First-principles data

Formula  Theory  Remark  Jump rate per path parallel to the step at its foot, 25 °C [s⁻¹]  Jump rate per path parallel to the step at its foot, 100 °C [s⁻¹]  Jump rate per path parallel to the step at its foot, 250 °C [s⁻¹]  Jump rate per path parallel to the step at its foot, 400 °C [s⁻¹]
single Cu adatom at an A-type step on Cu(111) with Mg in every other edge site  transition-state theory on r2SCAN+rVV10  this method missed its lab check on barriers; the adatom is metastable, as it's lower once it enters or rearranges the surface; the added element's arrangement is assumed  330000  8.3e+06  3.3e+08  2.5e+09